Calculated properties

| Compound | Symmetry | System | Theory | Remark | Result |
|---|---|---|---|---|---|
| amorphous oxide with a metal composition of In:Ga:Zn = 1:3:6 | - | O atom (bonded to 4 Zn; 3.53 Å from the defect) at interstitial H (charge -1; as a hydroxyl; nearest metals Zn at 2.5 Å, Zn at 2.6 Å, In at 2.7 Å, In at 2.8 Å and In at 3.1 Å) | r2SCAN meta-GGA | such values missed their lab check; a learned potential made the glass; metals trap two of the electrons, and in HSE06 such forms are almost never as stable as charge +1 | quadrupole coupling C_Q of ¹⁷O -3.24 MHz; field-gradient asymmetry η 0.56 |
| cubic Sc2O3 | Ia-3 | interstitial Co | r2SCAN meta-GGA | - | distance from the Co atom to its nearest neighbour, O (charge -3) 1.86 Å |
| the first intermediate in the aqueous cleavage of the Nb-N bond of NbO(OH)2-NHNbO(OH)2 (a cluster model of the oxidised surface of a nitride of Nb) by HF | - | 3 further explicit waters, etchant at 1 mol/L, a path on which the metal first binds the new group; at this point: with the bond whole and a new group other than water on the metal | B3LYP-D4/C-PCM | - | Nb-N distance (bond to the leaving group) 2.304 Å; Nb-F distance (new bond) 2.558 Å; angle between the new bond and the bond to the leaving group 91 degrees |
| bilayer of GaSe-type Ga2SSe (Se-Ga-Ga-S from the bottom) on ZrS2 with its upper layer shifted 5/12 of the cell's long diagonal from AbC CaaC stacking | - | stacking letters from the bottom up, uppercase anions and lowercase cations, common strained lattice, AbC AbbA at a shift of 1/3 | r2SCAN+rVV10 | not checked against measurements | energy relative to AbC AbbA stacking 9.35 meV per unit cell; interlayer spacing between the facing atomic planes 3.196 Å; electrostatic potential step (vacuum above minus below) -128.8 mV |
| Re | P63/mmc | in tension along [0001], other stresses relaxed | DFT (PBEsol) | not checked against measurements; in r2SCAN the structure is unstable, or nearly so, even before it's strained; earlier instabilities weren't tested | engineering tensile strain at the peak stress 20 % |
| monoclinic hafnium dioxide | - | Sn–Zr defect pair (Sn_Hf–Zr_Hf), charge -1, spin 1/2, about C1 symmetry, nucleus: O with 3 Hf at 2.10 to 2.21 Å and 1 Sn at 2.35 Å, 2.35 Å from the atom with the most spin | r2SCAN on HSE06 geometries | this charge is never the stable one | quadrupole coupling eQVzz/h of ¹⁷O -1.48 MHz; net spin on the atom (in its Voronoi cell) 0.053 electrons |
| hexagonal boron nitride | - | Mg–H defect pair (Mg_B–H_i), at the measured lattice, charge -1, spin 1/2, about Cs symmetry, nucleus: N with 3 B at 1.45 to 1.51 Å and 1 Mg at 2.25 Å, 1.51 Å from the atom with the most spin | PBEsol on HSE06 geometries | this charge is never the stable one | isotropic ¹⁴N hyperfine coupling a 17.3 MHz; axial ¹⁴N hyperfine coupling b (A∥ = a + 2b) 1.75 MHz; net spin on the atom (in its Voronoi cell) 0.043 electrons |
| gas-phase dissociative electron attachment e⁻ + Mo(MeCp)(CO) → Mo(CO)⁻ + MeCp | - | - | CCSD(T)//ωB97X-D3(BJ) | not checked against measurements; some of this molecule's thresholds have a large triples correction; a ground state's spin is unsure | thermochemical threshold energy at 0 K 3.30 eV |
| Si cluster model SiH(SiH3)F-H undergoing Si-H oxidation by peroxyacetic acid in water | - | with 3 extra water molecules treated explicitly, 1 mol L⁻¹ etchant, oxidation via a multistep mechanism | ωB97M-V/SMD//B3LYP-D4 | this method missed its lab check; the change with temperature is unreliable | Gibbs energy barrier at 80 °C (largest rise from the reactants or any minimum reached first) 94.9 kJ/mol; log10 of the Eyring rate per bond in s⁻¹ (80 °C, 1 mol/L of etchant) -1.2 |
| gallium(III) nitride (GaN) | - | Mn–Sc defect pair (Mn_Ga–Sc_Ga), charge 0, spin 2, about Cs symmetry, nucleus: Ga with 4 N at 1.93 to 1.96 Å, 3.22 Å from the atom with the most spin, mean of 2 alike | HSE06 hybrid DFT | the isotropic part lacks core polarization | isotropic ⁶⁹Ga hyperfine coupling a 18.4 MHz; axial ⁶⁹Ga hyperfine coupling b (A∥ = a + 2b) 1.39 MHz |
| first transition state in the aqueous cleavage of the B-O bond of B(OH)2-OSi(OH)3 (a cluster model of borosilicate glass) by water | - | 4 further explicit waters, in pure water, associative path; at this point: B-O forms | B3LYP-D4/C-PCM | - | B-O distance (bond to the leaving group) 1.389 Å; magnitude of the imaginary frequency 219 cm-1; B-O distance (forming bond) 2.053 Å; angle between the forming bond and the bond to the leaving group 102 degrees |
| aqueous cleavage of the Si-N bond of Si(OPO(OH)2)(OH)2-NHSiH3 (a cluster model of nitride in phosphoric acid) by HF with HCl | - | 3 additional explicit water molecules, 1 M preassociated etchant, associative pathway | ωB97M-V/SMD//B3LYP-D4 | this method missed its lab check; the change with temperature is unreliable; ωB97M-V's Si-N barriers are far below those from measured etch rates | Gibbs energy barrier at 80 °C (largest rise from the reactants or any minimum reached first) 19.0 kJ/mol; log10 of the Eyring rate per bond in s⁻¹ (80 °C, 1 mol/L of preassociated etchant) 10.1 |
| gas-phase dissociation Co(acac)(CO) → Co(acac) + CO | - | acac: acetylacetonato | B2GP-PLYP-D3(BJ)//ωB97X-D3(BJ) | not checked against measurements; spin-contaminated; an electronic state is unsure | bond dissociation energy at 0 K 2.67 eV |
| amorphous oxide with a metal composition of In:Ga:Zn = 2:1:3 | - | H atom (of a hydroxyl; nearest O at 0.970 and 2.22 Å; its O has Zn at 2.05 Å (which has 4 O), In at 2.20 Å (6 O), In at 2.50 Å (6 O)) at interstitial H (charge +1; as a hydroxyl; nearest metals Zn at 2.4 Å, In at 2.5 Å, Zn at 2.7 Å, In at 2.7 Å and Ga at 3.0 Å) | HSE06 on r2SCAN geometries | such values missed their lab check, which had only other elements; a learned potential made the glass; includes a lasting rearrangement of the glass | quadrupole coupling C_Q of ²H 0.290 MHz; field-gradient asymmetry η 0.02 |
| the reaction cyclo[C(CH3)(O)CHCCHCH]* → cyclo[C(CH3)(O)CHCCCH]* + H* on Rh(100) | - | - | harmonic transition-state theory on optB88-vdW//rev-vdW-DF2 | the same calculation in rev-vdW-DF2 missed its lab check on barriers | log10 of the forward rate constant in s⁻¹ (200 °C) 7.7; log10 of the forward rate constant in s⁻¹ (300 °C) 8.7; log10 of the forward rate constant in s⁻¹ (400 °C) 9.4; log10 of the backward rate constant in s⁻¹ (300 °C, per site at unit coverages) 8.8 |
| Ga2O3 in the amorphous phase | - | O atom (bonded to 3 Ga; 3.69 Å from the defect) (the lower in coupling of 2 such) at interstitial H (charge -1; as H on metal; nearest metals Ga at 1.5 Å, Ga at 2.6 Å, Ga at 3.4 Å, Ga at 3.4 Å and Ga at 3.5 Å) | r2SCAN meta-GGA | such values missed their lab check; a learned potential made the glass; usually not the lowest form at this charge | quadrupole coupling C_Q of ¹⁷O 4.91 MHz; field-gradient asymmetry η 0.38 |
| zincblende SiGe | F-43m | Hg atom occupying a Si lattice site, an ordered alloy, charge 0, spin 1, about C3v symmetry, nucleus: Ge with 3 Si at 2.36 to 2.39 Å and 1 Hg at 2.59 Å, with the most spin, mean of 3 alike | r2SCAN on HSE06 geometries | the ground state is unsure | net spin on the atom (in its Voronoi cell) 0.210 electrons |
| AlH3(N(CH3)3) adsorbed on Al-terminated γ-TiAl(110) precovered with 3.7 N(CH3)2 per nm² | - | A = 1.37 nm² | rev-vdW-DF2 | the layer rearranges into a higher form than its reference, and a lower one may exist; an adsorbed state may be short-lived | shortest bond from adsorbate Al to surface Al 2.57 Å; shortest bond from adsorbate Al to surface Ti 2.65 Å; shortest bond from adsorbate H to surface Ti 1.88 Å; shortest bond from adsorbate H to surface Al 1.76 Å; Al-N bond length within the adsorbate 2.09 Å; longest C-N bond length within the adsorbate 1.49 Å |
| (101) face of alpha-cristobalite SiO2 carrying 4.9 hydroxyls per square nanometre as single silanols | - | Cl atom (in Cl3H2NW; bonded to W; one of 3 alike) of the adsorbed product of the step O-WCl4* + NH3 → O-WCl3(NH2)* + HCl (earlier: WCl5 binds at O-H and loses Cl as HCl), adsorption density 0.61 nm⁻² | r2SCAN ΔSCF on r2SCAN+rVV10 geometries | its lab check passed, but had no case like this; the product may have lower forms | core-level Cl 2p3/2 binding energy (from the vacuum level of the adsorbate-free surface, calibrated to one measured line) 204.36 eV |
| quartz-type germanium oxide | - | Al–Y defect pair (Al_Ge–Y_Ge), charge 0, atom: O with 1 O at 1.50 Å, 1 Al at 1.87 Å and 1 Y at 2.26 Å, bonded to the defect's own O | PBEsol ΔSCF on r2SCAN geometries | such values missed their lab check; less sure, as charge may have moved towards the hole | core-level O 1s binding-energy shift (relative to the perfect crystal) 1.10 eV |
| zircon (ZrSiO4) | - | Al–Al defect pair (Al_Si–Al_Si), charge -1, spin 1/2, about Cs symmetry, nucleus: Si with 4 O at 1.62 to 1.63 Å, 3.55 Å from the atom with the most spin, mean of 2 alike | HSE06 hybrid DFT | this charge is never the stable one | net spin on the atom (in its Voronoi cell) 0.000 electrons |
| indium zinc oxide (amorphous, 1 In per 1 Zn) | - | In atom (neighbours O at 2.06, 2.14, 2.21, 2.25 and 2.26 Å; nearest metal Zn at 3.01 Å; 3.97 Å from the defect) at an O vacancy with one H 2.7 Å away (charge 0; as H on metal; the missing O was bonded to 2 In and 1 Zn; the metals nearest to the vacant site are In at 1.7 Å, Zn at 2.1 Å, In at 2.2 Å, In at 3.1 Å and Zn at 3.7 Å) | r2SCAN meta-GGA | not checked against measurements; a learned potential made the glass; this method's Ga and In couplings were 30 to 70% too small in two measured radicals; the isotropic part lacks core polarization; this form is never the stable one in HSE06 | isotropic ¹¹⁵In hyperfine coupling 46.9 MHz; principal ¹¹⁵In hyperfine value (smallest in size) 44.7 MHz; principal ¹¹⁵In hyperfine value (middle in size) 45.1 MHz; principal ¹¹⁵In hyperfine value (largest in size) 50.8 MHz |
| BP:Sn (F-43m, N_Sn = 6.7×10²⁰ cm⁻³, 1.56% of B sites) | - | periodic dopants in the neutral charge state, lattice vectors of the r2SCAN-relaxed undoped host, spin-orbit effects omitted | LAK on r2SCAN geometries | not checked against measurements | shift of the valence band edge on doping (aligned at the host's cores) 0.017 eV; spectral weight kept by the valence band edge 96 %; share of the valence band edge on Sn 2.0 %; shift of the conduction band edge on doping (aligned at the host's cores) -0.067 eV; spectral weight kept by the conduction band edge 97 %; share of the conduction band edge on Sn 3.0 % |
| zinc-blende InP | F-43m | Be on In's site next to P on In's site, charge +1, atom: Be with 4 P at 2.19 to 2.49 Å, part of the defect | r2SCAN ΔSCF | such values missed their lab check, which had only other elements; one k-point can split like atoms by about 0.3 eV | core-level Be 1s binding-energy shift (relative to Be on In's site at charge -1) 0.73 eV |
| wurtzite ZnO(10-10) bearing 11.9 F per nm² after fluorination | - | Br atom (bonded to 2 Zn of the surface; accepting an H bond from O) of reacted HBr (split into Br (on Zn) and H (on O)), adsorption density 0.75 nm⁻² | PBEsol ΔSCF on r2SCAN+rVV10 geometries | its lab check passed, but had no case like this; the surface is metastable, as it has a lower form; other products may be lower | core-level Br 3d5/2 binding energy (from the vacuum level of the adsorbate-free surface, calibrated to one measured line) 75.34 eV |
| MgZnO2 | Pmc21 | La on Mg's site, an ordered alloy | r2SCAN with HSE06 band edges + a hydrogenic model with r2SCAN's band mass | less sure for a partly filled d or f shell; the host's gap may be too narrow; this method missed its lab check | transition level above valence band (+1/0) 3.78 eV; transition level below conduction band (+1/0) 0.08 eV |
| cadmium selenide (CdSe) | F-43m | cleavage along the (100) plane, complementary Se- and Cd-terminated surfaces, initial interplanar distance 1.53 Å at the cleavage plane | r2SCAN meta-GGA | may depend on the slab's thickness | largest atomic magnetic moment (rigidly separated, far apart) 0.50 μB |
| atomic F adsorbed on Al-terminated D023-ZrAl3(110) | - | - | rev-vdW-DF2 | this method missed its lab check | adsorption energy (negative if bound) -5.79 eV; formation energy (against HF(g) and H2(g)) -1.90 eV |
| sixfold-coordinated site on ScF3(100) | - | ligand transfer F* + HCl → Cl* + HF, which hands Cl to a top Sc atom (originally bonded to 6 F), cell area 1.62 nm² | r2SCAN+rVV10 | not checked against measurements | energy of the most strongly bound state found (relative to the separated reactants) -1.22 eV; reaction energy (from the most strongly bound state found to the separated products) 1.39 eV |
| otherwise clean InSb(110) | - | reaction AsH2C(CH3)3(g) + CH3* → AsHC(CH3)3* + CH4(g) (exchange with a surface group; the molecule's H atom bonds to the surface group's C atom, and the rest of the molecule stays on the surface) at a surface In atom, a neighbouring Sb bears H, 1.80 nm² cell | r2SCAN+rVV10 | not checked against measurements | adsorption energy before reaction (negative if bound) -0.92 eV; reaction energy (from the separated reactants to the separated products) -1.00 eV; reaction energy (from the separated reactants to the adsorbed products, before desorption) -1.22 eV; desorption energy of the gaseous product 0.23 eV |
| bare C54-TiSi2(001) | - | reacted TaF5 (split into F4Ta (on Si and Ti) and F (on Ti)), coverage 0.64 per nm² | r2SCAN on r2SCAN+rVV10 geometries | the thin slab distorts; the surface is metastable, as it has a lower form; other products may be lower | work function with the adsorbate 4.55 eV |
| bare GaAs(110) | - | N atom (in FN; bonded to F, and to As and Ga of the surface) of reacted NF3 (split into FN (on As and Ga) and 2 × F (on Ga)), coverage 0.74 per nm² | PBEsol ΔSCF on r2SCAN+rVV10 geometries | not checked against measurements; other products may be lower; less sure, as electrons probably drifted into a level that the hole pulls down | core-level N 1s binding-energy shift (relative to N bonded to 3 F in gaseous NF3) -10.03 eV |